| Formula | Symmetry | Case | Functional | Result |
|---|---|---|---|---|
| K3Cl2I | P-6m2 | at 2 GPa | HSEsol | theoretical band gap 4.5 eV |
| TiNbCo4Al2 | Pmm2 | uniaxial strain ∥ [001]: +2% | GGA-PBEsol | length of lattice vector a 3.612 Å; cell length b 3.823 Å; lattice parameter c 7.295 Å; crystallographic density Dx 7.097 g/cm3; mean nearest-neighbour (NN) spacing 2.485 Å; shortest Ti–neighbor distance in the first coordination shell 2.389 Å |